Computed values

Task: estimate the DFT-LDA result for NaCu2PSe4 (I-42m).
Answer: heat of formation -0.3 eV/atom

Q: What does MACE-MPA-0 (machine-learned potential) give for BaO₃Pb (#148)?
A: The heat of formation is -1.8 eV/atom.

Q: What does DFT (PBEsol) give for ordered PbS₀.₂Te₀.₈ (#160)?
A: The heat of formation is -0.2 eV/atom.

Q: What does HSE06 hybrid DFT give for BLi (#194)?
A: The heat of formation is -0.2 eV/atom.

Task: estimate the r2SCAN meta-GGA result for Au₂NiZn (#119).
Answer: heat of formation -0.1 eV/atom

Task: estimate the OFR2 result for Ir₂MgSn₂ (#164).
Answer: heat of formation -0.3 eV/atom

Q: What does BLYP give for Al₄CuSi (#141) (remark: doubtful: it includes the strain energy of another functional's geometry)?
A: The heat of formation is -0.1 eV/atom.

Task: estimate the DFT (PBEsol) result for NbPt₃ (#123).
Answer: heat of formation -0.4 eV/atom

Q: What does AM05 give for AgCu₂Te₄V (#111)?
A: The heat of formation is -0.1 eV/atom.

Task: estimate the r2SCAN meta-GGA result for Mg2C3 (C2/m).
Answer: heat of formation 0.0 eV/atom
In experiments on Mg2C3 (Pnnm), the formation enthalpy is 79.5 kJ/mol (298 K).

Task: estimate the RPA@r2SCAN result for Mg₃Nb₂O₈ (#166).
Answer: heat of formation -2.9 eV/atom

Task: estimate the mBEEF result for Co₂NiPdZr₈ (#89).
Answer: heat of formation -0.3 eV/atom

Q: What does DFT (PBEsol) give for V2CGe (P63/mmc)?
A: The heat of formation is -0.6 eV/atom.

Task: estimate the r2SCAN meta-GGA result for SrZrCo2 (P4/mmm).
Answer: heat of formation 0.1 eV/atom

Q: What does DFT (PBEsol) give for Au₄GaMg₄Sn₃ (#215)?
A: The heat of formation is -0.5 eV/atom.

Task: estimate the HSE06 hybrid DFT result for BaSbSr (#129) (remark: doubtful: it includes the strain energy of another functional's geometry).
Answer: heat of formation -0.9 eV/atom